Computed values

1. 3C-silicon carbide (space group F-43m), Cl dopant on a C site, +2 charge state with 1 unpaired e⁻: r2SCAN shortest Cl–Si distance around Cl (×4) 2.31 Å, harmonic chlorine–silicon stretch constant for the 4 closest silicon atoms 1.6 eV/Å²